Calculations on a neutral Pd vacancy in CoPdSb2 (P-3m1) (36-atom cell) with GGA-PBEsol yield a mean outward relaxation of the nearest neighbours around the defect of -0.048 angstrom and a maximum host-atom displacement Δr_max of 0.057 angstrom. With r²SCAN, we obtain for a neutral platinum-on-palladium antisite defect in cubic MgPt₆Pd (Fm3̄m, No. 225) (32-atom cell) a mean outward relaxation of the nearest neighbours around the defect of 0.001 angstrom and a maximum host-atom displacement Δr_max of 0.003 angstrom. Calculations on the neutral platinum vacancy in tetragonal CoPtNi₆ (P4/mmm, No. 123) (32-atom cell) with GGA-PBEsol yield a mean outward relaxation of the nearest neighbours around the defect of -0.060 angstrom and a maximum host-atom displacement Δr_max of 0.066 angstrom. With r²SCAN, we obtain for the neutral yttrium vacancy (8-fold site) in tetragonal Y₃RhZn₂ (P4/mmm, No. 123) (24-atom cell) a mean outward relaxation of the nearest neighbours around the defect of -0.276 angstrom and a maximum host-atom displacement Δr_max of 0.283 angstrom. Calculations on a neutral Al vacancy (site 2 of 3) in Cu2GaAl3 (P-4m2) (48-atom cell) with r²SCAN yield a mean outward relaxation of the nearest neighbours around the defect of -0.001 angstrom and a maximum host-atom displacement Δr_max of 0.031 angstrom. With r²SCAN, we obtain for a neutral antimony-on-boron antisite defect in trigonal GaBPSb (P3m1, No. 156) (36-atom cell) (remark: doubtful: the result may have an error that comes from the set-up or the analysis) a mean outward relaxation of the nearest neighbours around the defect of 0.521 angstrom. With r²SCAN, we obtain for a neutral Nb vacancy in Ta2NbSb (P42/mmc) (32-atom cell) a mean outward relaxation of the nearest neighbours around the defect of 0.004 angstrom and a maximum host-atom displacement Δr_max of 0.065 angstrom. With r2SCAN+rVV10, we obtain for the neutral bismuth vacancy (site 4 of 4) in monoclinic GeBi₄S₇ (Cm, No. 8) (36-atom cell) a mean outward relaxation of the nearest neighbours around the defect of 0.151 angstrom and a maximum host-atom displacement Δr_max of 1.117 angstrom. Calculations on the neutral oxygen vacancy in monoclinic H₂Cu₃O₂F₄ (P2₁/c, No. 14) (44-atom cell) with r²SCAN (remark: not the ground state; doubtful: the result may have an error that comes from the set-up or the analysis) yield a mean outward relaxation of the nearest neighbours around the defect of 0.621 angstrom. With r²SCAN, we obtain for a neutral Ag-on-Mg antisite in Mg2Sc3Ag3 (P-1) (32-atom cell) a mean outward relaxation of the nearest neighbours around the defect of -0.051 angstrom and a maximum host-atom displacement Δr_max of 0.115 angstrom. Calculations on a neutral Zn vacancy in Sr2RhZn (R3m) (28-atom cell) with r²SCAN yield a mean outward relaxation of the nearest neighbours around the defect of 0.058 angstrom and a maximum host-atom displacement Δr_max of 0.134 angstrom. Calculations on the neutral boron vacancy in monoclinic BSF (P2₁/m, No. 11) (24-atom cell) with r2SCAN+D3(BJ) yield a mean outward relaxation of the nearest neighbours around the defect of -0.979 angstrom and a maximum host-atom displacement Δr_max of 1.773 angstrom. Calculations on the neutral selenium vacancy (next to 2 Pd and 1 Sn) in monoclinic Pd₂SnTe₃Se₃ (Cm, No. 8) (27-atom cell) with GGA-PBEsol yield a mean outward relaxation of the nearest neighbours around the defect of 0.061 angstrom and a maximum host-atom displacement Δr_max of 0.424 angstrom. Calculations on the neutral selenium vacancy (site 2 of 2) in orthorhombic Sc₅BiSe₄ (Immm, No. 71) (30-atom cell) with r²SCAN yield a mean outward relaxation of the nearest neighbours around the defect of 0.091 angstrom and a maximum host-atom displacement Δr_max of 0.137 angstrom. Calculations on a neutral molybdenum-on-silicon antisite defect (site 3 of 3) in tetragonal MoCo₃Si₅ (I4̄m2, No. 119) (36-atom cell) with r²SCAN yield a mean outward relaxation of the nearest neighbours around the defect of -0.010 angstrom and a maximum host-atom displacement Δr_max of 0.069 angstrom. With r²SCAN, we obtain for a neutral lanthanum-on-copper antisite defect in quadruple perovskite LaFe₄Cu₃O₁₂ (40-atom cell) (remark: doubtful) a mean outward relaxation of the nearest neighbours around the defect of 0.326 angstrom and a maximum host-atom displacement Δr_max of 0.328 angstrom.